Computed values

Crystal	Symmetry	Theory	Result
C$_{7}$H$_{7}$BrO$_{2}$	P2$_{1}$	r2SCAN+rVV10	energy above hull 265 meV/atom; cohesive energy 4.77 eV/atom; density 1.95 g/cm³
K2TlRuBr6	P-1	r2SCAN+rVV10	hole mass (at 16° from c) 1.9 m_e; hole mass (at 13° from the normal to the ac plane) 3.9 m_e; hole mass (at 14° from a) 6.4 m_e
Ca8Mg2Pd	C2/m	DFT-r2SCAN	mean Bader basin volume (Ca) 21.1 Å³; mean Bader basin volume (Mg) 73.2 Å³; mean Bader basin volume (Pd) 64.2 Å³
Cs$_{2}$TiSe$_{3}$	C2/m	r2SCAN+rVV10 shifted to the HSE06 gap	refractive index at long wavelengths 2.11; electronic permittivity 4.45; refractive index at 589 nm 2.31; birefringence at long wavelengths 0.210; birefringence at 589 nm 0.271; onset of direct absorption at 1 per μm 2.49 eV
CeK2I6	R-3	r2SCAN+rVV10	nearest neighbours (Ce–I) 3.02 Å; nearest neighbours (K–I) 3.50 Å
Co$_{2}$TeSeBr$_{2}$	Pmm2	r2SCAN+rVV10	states at the Fermi level per eV per atom of its element (Co 3d) 0.28; states at the Fermi level per eV per atom of its element (Te 5s) 0.018; states at the Fermi level per eV per atom of its element (Te 5p) 0.081; states at the Fermi level per eV per atom of its element (Se 4p) 0.12; states at the Fermi level per eV per atom of its element (Br 4p) 0.087
Ni$_{2}$Pt$_{5}$Zn	Pbam	DFT-r2SCAN	states at the Fermi level 0.74 per eV per atom
C$_{40}$H$_{16}$Br$_{2}$N$_{8}$O$_{2}$	C2	r2SCAN+rVV10	energy above hull 369 meV/atom; cohesive energy 5.65 eV/atom; density 1.64 g/cm³